DFT results

Task: estimate the MS-B86bl result for monoclinic Au$_6$Sn$_5$ (space group C2/c) ((001) biaxial strain, ε = +1.5%).
Answer: electronic density of states near the Fermi level (within about 0.4 eV) 0.382 states/eV per atom

Q: What does r2SCAN+rVV10 give for trigonal TaWS$_2$Te$_2$ (space group P3m1)?
A: The electronic density of states near the Fermi level (within about 0.4 eV) is 0.472 states/eV per atom.

Q: What does r2SCAN+D3(BJ) give for trigonal Sn$_4$SSe$_6$Te (space group P3m1) (uniaxial [11$\bar{2}$0] strain of +4.5%, laterally clamped)?
A: The electronic density of states near the Fermi level (within about 0.4 eV) is 0.125 states/eV per atom, the strain energy per atom is 14.58 meV per atom and the applied uniaxial stress (σ > 0 for tension) is 3.779 GPa.

Task: estimate the GFN1-xTB (tight binding) result for trigonal GeSi$_3$C$_3$Sn (space group P3m1) (uniaxial strain ∥ [0001]: -2%).
Answer: electronic density of states near the Fermi level (within about 0.4 eV) 0.078 states/eV per atom, strain energy per atom 4.635 meV per atom and applied uniaxial stress (σ > 0 for tension) -5.279 GPa

Task: estimate the TM result for trigonal Fe$_2$Co$_3$Ga (space group P$\bar{3}$m1).
Answer: electronic density of states near the Fermi level (within about 0.4 eV) 0.411 states/eV per atom, spin polarization ratio near the Fermi energy -13.44 % and largest atomic spin magnetic moment 2.827 Bohr magnetons

Q: What does WC give for HfTiVTa2C5 (space group Pm)?
A: The electronic density of states near the Fermi level (within about 0.4 eV) is 0.330 states/eV per atom.

Task: estimate the HSE06 result for monoclinic Co$_2$PdPtNi$_8$ (space group C2/m).
Answer: electronic density of states near the Fermi level (within about 0.4 eV) 0.263 states/eV per atom, spin polarization ratio near the Fermi energy -25.06 % and largest atomic spin magnetic moment 2.313 Bohr magnetons

Task: estimate the r2SCAN result for orthorhombic FeCoO$_4$ (space group Imm2) (in the unit cell of FeIrO$_4$).
Answer: electronic density of states near the Fermi level (within about 0.4 eV) 0.312 states/eV per atom, spin polarization ratio near the Fermi energy 26.27 % and largest atomic spin magnetic moment 3.366 Bohr magnetons

Task: estimate the PBEsol result for Rh4AuMg3 (space group I41/amd).
Answer: electronic density of states near the Fermi level (within about 0.4 eV) 0.849 states/eV per atom

Q: What does rVV10 give for C26H12Br4GaS14 (space group P21/m) (-1.6% biaxial strain in the (001) plane)?
A: The electronic density of states near the Fermi level (within about 0.4 eV) is 0.053 states/eV per atom, the strain energy per atom is 0.544 meV per atom and the ⟨σ$_∥$⟩ (tension positive) is -0.386 GPa.

Task: estimate the rev-vdW-DF2 result for triclinic W$_2$Se$_3$I$_2$Br$_2$ (space group P1).
Answer: electronic density of states near the Fermi level (within about 0.4 eV) 0.613 states/eV per atom

Q: What does HSE06 give for orthorhombic Fe$_2$IrZn (space group Cmmm) (parallel spins)?
A: The electronic density of states near the Fermi level (within about 0.4 eV) is 0.326 states/eV per atom, the spin polarization ratio near the Fermi energy is -8.93 % and the largest atomic spin magnetic moment is 3.261 Bohr magnetons.

Task: estimate the r2SCAN+rVV10 result for orthorhombic Ti$_2$NbNi$_3$Cu$_3$Al$_3$ (space group Imm2) (external pressure of 10 GPa).
Answer: electronic density of states near the Fermi level (within about 0.4 eV) 0.329 states/eV per atom

Task: estimate the vdW-DF2 result for Zr2NbReS8 (space group Imm2).
Answer: electronic density of states near the Fermi level (within about 0.4 eV) 0.345 states/eV per atom

Task: estimate the HISS result for Pt3Ni5Ge3Si5 (space group Cm) (at 3 GPa).
Answer: electronic density of states near the Fermi level (within about 0.4 eV) 0.219 states/eV per atom

Q: What does PBEsol give for trigonal Ru$_3$Al$_2$Co$_7$ (space group P3m1)?
A: The electronic density of states near the Fermi level (within about 0.4 eV) is 1.031 states/eV per atom, the spin polarization ratio near the Fermi energy is -22.94 % and the largest atomic spin magnetic moment is 1.739 Bohr magnetons.

Q: What does r2SCAN+D3(BJ) give for orthorhombic In$_3$B$_3$N$_4$P$_2$ (space group Amm2) (in the unit cell of In$_3$B$_3$N$_4$As$_2$)?
A: The electronic density of states near the Fermi level (within about 0.4 eV) is 0.192 states/eV per atom.

Q: What does HSE06 give for Ge6S5 (space group C2/m)?
A: The electronic density of states near the Fermi level (within about 0.4 eV) is 0.240 states/eV per atom.

Q: What does rev-vdW-DF2 give for orthorhombic Ni$_{10}$SnSiSe$_4$ (space group Cmmm)?
A: The electronic density of states near the Fermi level (within about 0.4 eV) is 0.614 states/eV per atom.

Task: estimate the MS1 result for monoclinic NbSn$_2$PtTe$_7$Se (space group Pm) (uniaxial [001] strain of -2.25%, laterally clamped).
Answer: electronic density of states near the Fermi level (within about 0.4 eV) 0.514 states/eV per atom

Task: estimate the r2SCAN result for Cu5Al6 (space group Immm) (on the lattice of Pt5Al6).
Answer: electronic density of states near the Fermi level (within about 0.4 eV) 0.284 states/eV per atom

Q: What does OFR2 give for TiCoB2 (space group P21/c)?
A: The electronic density of states near the Fermi level (within about 0.4 eV) is 0.567 states/eV per atom.

Q: What does PBEsol give for Ba2AgAuIn (space group Imm2)?
A: The electronic density of states near the Fermi level (within about 0.4 eV) is 0.606 states/eV per atom and the energy relative to the Pmmm ordering is -3.502 meV per atom.

Q: What does LDA give for CdSnSb2 (space group Amm2)?
A: The electronic density of states near the Fermi level (within about 0.4 eV) is 0.259 states/eV per atom.

Q: What does r2SCAN give for cubic YScZnIn (space group F$\bar{4}$3m)?
A: The electronic density of states near the Fermi level (within about 0.4 eV) is 0.616 states/eV per atom.

Task: estimate the rMS-RPBEl result for cubic MnAl$_{12}$ (space group Im$\bar{3}$) ((001) biaxial strain, ε = -1.5%).
Answer: electronic density of states near the Fermi level (within about 0.4 eV) 0.275 states/eV per atom, strain energy per atom 5.299 meV per atom and ⟨σ$_∥$⟩ (tension positive) -3.506 GPa

Q: What does WC give for tetragonal Ag$_2$CuNTe$_4$ (space group I$\bar{4}$)?
A: The electronic density of states near the Fermi level (within about 0.4 eV) is 0.481 states/eV per atom.

Q: What does HSE06 give for La4In3 (space group R-3)?
A: The electronic density of states near the Fermi level (within about 0.4 eV) is 0.794 states/eV per atom.

Task: estimate the r2SCAN result for trigonal Cu$_5$Co$_7$ (space group P3m1).
Answer: electronic density of states near the Fermi level (within about 0.4 eV) 0.612 states/eV per atom, spin polarization ratio near the Fermi energy -56.55 % and largest atomic spin magnetic moment 1.921 Bohr magnetons

Q: What does optPBE-vdW give for orthorhombic InAu$_2$Al$_2$P$_5$ (space group C222$_1$)?
A: The electronic density of states near the Fermi level (within about 0.4 eV) is 0.400 states/eV per atom.

Task: estimate the r2SCAN result for rhombohedral Ta$_2$Co$_3$NiSi$_6$ (space group R3m) (external pressure of 6 GPa).
Answer: electronic density of states near the Fermi level (within about 0.4 eV) 0.323 states/eV per atom

Task: estimate the SCAN result for hexagonal W$_3$GaC$_2$ (space group P6$_3$/mmc) (-2.4% biaxial (0001) strain at constant perpendicular cell length).
Answer: electronic density of states near the Fermi level (within about 0.4 eV) 0.581 states/eV per atom